Simulation summary

Calculations on orthorhombic MnFeScO4 (space group Imma) with HSE06 yield a calculated band gap of 2.3 eV.
With r2SCAN+U, we obtain for CoMn2F6 (space group P21/c) a calculated band gap of 3.6 eV.
Calculations on Cs$_2$PtO$_2$ (space group #71) with r2SCAN+rVV10 yield a calculated band gap of 1.3 eV.
With HSE06, we obtain for BeSO$_4$ (space group #216) a calculated band gap of 7.9 eV.
Calculations on Ba2PuTaO6 (space group Fm-3m) with HSE06 yield a calculated band gap of 2.0 eV.
Calculations on Rb$_2$Ni$_3$O$_4$ (space group #70) with HSE06 yield a calculated band gap of 3.5 eV.
With PBE, we obtain for Cs$_3$PtI (space group #148) a calculated band gap of 1.4 eV.
With r²SCAN, we obtain for LuRh$_2$B$_2$ (space group #70) a calculated band gap of 0.0 eV.
Calculations on MnFeSe$_2$ (space group #8) with r2SCAN+rVV10 yield a calculated band gap of 0.6 eV.
Calculations on Li2CaSiS4 (space group I-42m) with r2SCAN+rVV10 yield a calculated band gap of 3.0 eV.
Calculations on Fe$_3$CoPt$_2$ (space group #164) with PBE yield a calculated band gap of 0.0 eV.
With r²SCAN, we obtain for Ba$_2$RhH$_5$ (space group #31) a calculated band gap of 0.8 eV.
Calculations on Bi$_2$CdS$_4$ (space group #12) with HSE06 yield a calculated band gap of 2.0 eV.
With PBE, we obtain for SmSiO$_2$N (space group #123) (remark: 4f levels left out) a calculated band gap of 1.3 eV.
With PBE, we obtain for CaAlBO$_4$ (space group #82) a calculated band gap of 5.3 eV.
With HSE06, we obtain for CsBiP$_2$S$_6$ (space group #2) a calculated band gap of 3.1 eV.